ZnCd5STe5 (space group Pmm2), neutral S_i defect, 24-atom supercell
functional: HSE06
computed widest gap near the Fermi level: 1.524 eV
computed gap between filled and empty levels: 1.524 eV

InSrBa2 (space group I-4)
functional: PET-OMat-S (machine-learned potential)
volume: 49.0 Å³/atom

MgPtTe (space group F-43m), I substituting for Te, 1 in 8
functional: r2SCAN
lattice constant a: 6.380 Å
mean distance from the doped site to its 4 nearest neighbours: 2.875 Å
change in volume per atom: 1.450 %

Y2Ge2Bi (space group P4/mbm), Sn_Bi defect, 1/6 substitution
functional: LDA
density of states within about 0.4 eV of the Fermi level: 0.533 states/eV per atom